Task: estimate the r²SCAN result for a neutral Pt-on-Zn antisite (PtZn) in Ti₃Pt₂PdZn₂Al [Amm2] (calculated in a cell of 27 atoms).
Answer: mean outward NN displacement Δr around the defect -0.003 Å and max. displacement of host atoms 0.123 Å

Task: estimate the GGA-PBEsol result for Sr₂Zr₃O₈(110) surface [C2/m] (16.9 Å thick layer).
Answer: ionization energy 5.65 eV

Q: What does HSE06 give for the (100) surface of SrPd2Sb2 [P4/nmm] (9.3 Å film)?
A: The work function is 4.02 eV.

Q: What does HSE06 give for Au₄Al(001) surface [I4/m] (9.5 Å thick layer)?
A: The N(E) within ~0.2 eV of E_F is 0.281 states/eV per atom.

Q: What does GGA-PBEsol give for rock salt plutonium monobismuthide(110) surface (6.7 Å thick layer) (remark: not the ground state)?
A: The mean nearest-neighbour distance is 3.117 Å, the z_max − z_min of the slab's atomic positions is 4.571 Å and the minimum nearest-neighbour distance is 3.080 Å.

Q: What does r²SCAN give for Sr₂Ag₂In(010) surface [C2/c] (12.2 Å thick layer)?
A: The work function is 2.91 eV.

Task: estimate the SevenNet-0 (machine-learned potential) result for Ta₅Pd [P4/mmm].
Answer: V/N 17.8 Å³/atom

Q: What does r²SCAN give for Cs₂BaCd₂S₄ [C2/m]?
A: The m_e* is 0.32 m_e.